First-principles data

Ge2 Ni1 Ta6 (P-62m, No. 189) by GGA-PBEsol -> mean atomic volume 16 Å^3/atom
Se5 Tl2 (C2/m, No. 12) by PET-OMat-S (machine-learned potential) -> minimum optical phonon frequency ω_min at the Γ point (imaginary modes negative) 26.51 cm^-1
CaCuZnAl (R3m), neutral Al vacancy, 32-atom cell, from the pure elements by PET-OMat-S (machine-learned potential) -> E_form 1.5 eV
ThCr2Si2-type SmCo2Si2, (1 0 1) surface, 10.8 Å film by GGA-PBEsol -> E_vac − EF 4.7 eV
Cu7 In1 (Fm-3m, No. 225), v_Cu (q = 0) (next to 12 Cu), 32-atom cell by vdW-DF2 -> near-Fermi-level density of states (DOS, window half-width ≈ 0.4 eV) 0.305 states/eV per atom
Ir2 Si1 Zr1 (Cmcm, No. 63) by GGA-PBEsol -> mean atomic volume 15 Å^3/atom
Hf1 S1 Se9 Zr4 (Cm, No. 8) by r2SCAN+D3(BJ) (remark: doubtful) -> electron band mass 0.53 m_e
Ca2 Ni3 Si4 Zn1 (C222, No. 21), Pd_Ni (4-fold site), 1 in 9 by r²SCAN -> energy of substitution -0.7 eV
Cd4 S1 Te4 Zn1 (R3m, No. 160) by r²SCAN -> formation energy -0.6 eV/atom
CsCl-type CoSi, Zn_Co, 12.5% Zn by HSE -> near-Fermi-level density of states (DOS, window half-width ≈ 0.4 eV) 0.222 states/eV per atom, spin polarization near the Fermi level 53.52 %, net μ_spin per cell 6.262 μB, highest spin moment of any atom 1.234 μB
MnPd5 (C2/m) by GGA-PBEsol (remark: not the ground state) -> near-Fermi-level density of states (DOS, window half-width ≈ 0.4 eV) 1.181 states/eV per atom, spin polarization near the Fermi level 20.56 %, G_Hill 59.94 GPa, VRH-averaged elastic modulus E 162.4 GPa, maximum zone-centre vibrational frequency of the computational cell 233.4 cm^-1, highest spin moment of any atom 3.957 μB
Rb2 S1 Sb2 Se3 (P1, No. 1), I_Se (site 1 of 3), 1 in 12 by LDA (remark: doubtful: it includes the strain energy of another functional's geometry) -> energy of substitution -0.2 eV
In3Ga2P2Sb3 (Cm), neutral Ga-on-P antisite (next to 4 In), 30-atom cell, from the pure elements by GGA-PBEsol -> E_form 1.5 eV
MgTiAu4 (Cmmm), (010) surface, 8.6 Å film by MS-PBEl -> calculated bandgap 0.0 eV
Ge2 Ta1 Ti2 (P4/mbm, No. 127), (1 0 0) surface, 10.2 Å film by GGA-PBEsol -> E_vac − EF 4.2 eV
Y8PSe4S3 (R-3m), neutral Se interstitial, 32-atom cell, from the pure elements by HSE (remark: doubtful: it includes the strain energy of another functional's geometry) -> E_form 2.4 eV
Cu1 Ge4 Ni3 Y2 (P-4m2, No. 115), v_Ge (q = 0) (site 2 of 3), 30-atom cell by r²SCAN -> average outward movement of the atoms coordinating the defect site -0.102 Å, greatest distance moved by any host atom 0.102 Å
Cs2 I6 Th1 (P-3m1, No. 164), (10-10) surface, 14.5 Å film by HSE -> electron affinity 2.1 eV
I1 O3 Rb1 (Pmn21, No. 31), P_O (2-fold site), 1 in 24 by r²SCAN -> net μ_spin per cell 1 μB, highest spin moment of any atom 0.497 μB
Ga5Al3As2Sb6 (Pm), neutral Ga-on-Sb antisite (site 6 of 6), 32-atom cell by GGA-PBEsol -> calculated electronic gap between occupied and empty levels 0.000 eV
Ni2MnIn (Fm-3m), (110) surface, 4.2 Å film by AM05 -> near-Fermi-level density of states (DOS, window half-width ≈ 0.2 eV) 0.704 states/eV per atom, spin polarization near the Fermi level -9.91 %, highest spin moment of any atom 3.820 μB
Ag2 Be1 S4 Sn1 (I-4, No. 82), Ge_Sn, 1 in 4 by MACE-MPA-0 (machine-learned potential) -> energy of substitution 0.1 eV
In2 Sr1 Y3 (Pmc21, No. 26), (1 1 0) surface, 9.3 Å film by optPBE-vdW -> near-Fermi-level density of states (DOS, window half-width ≈ 0.2 eV) 1.040 states/eV per atom
C5 Ta2 W1 Zr2 (C2/m, No. 12) by HSE12s -> near-Fermi-level density of states (DOS, window half-width ≈ 0.4 eV) 0.267 states/eV per atom
MgSc2SnN4 (Pmm2), neutral Sn vacancy, 32-atom cell by TASK (remark: doubtful: the moment doesn't fit the electron count, so bands are partly filled on this k-mesh) -> net μ_spin per cell 3.896 μB, highest spin moment of any atom 1.007 μB
H6 Ir1 K2 Na1 (Fm-3m, No. 225), (1 1 0) surface, 11.3 Å film by MVS -> electron affinity 1.4 eV
Al5 Co1 (P-3m1, No. 164), (10-10) surface, 4.9 Å film by GGA-PBEsol -> near-Fermi-level density of states (DOS, window half-width ≈ 0.2 eV) 0.582 states/eV per atom, highest spin moment of any atom 0.465 μB
K1 Rh1 Se2 (R3m, No. 160), (11-20) surface, 9.6 Å film by HSE -> electron affinity 3.1 eV
Mg1 Sc2 Sn2 (P4/mbm, No. 127), (1 0 0) surface, 7.4 Å film by GGA-PBEsol -> E_vac − EF 3.5 eV
Sr3Rh2Zn (R-3c), La substituting for Sr, 1 in 12 by r²SCAN -> lattice constant a 8.724 Å, c-axis lattice parameter 14.98 Å, average distance from the impurity site to the 6 nearest atoms 3.043 Å, relative change in mean atomic volume -0.606 %
Ge1 Te3 Ti1, 2D form by r²SCAN -> E_vac − EF 4.9 eV
Al1 Au2 Ba6 (Fmmm, No. 69), (1 0 0) surface, 5.7 Å film by HISS -> near-Fermi-level density of states (DOS, window half-width ≈ 0.2 eV) 0.955 states/eV per atom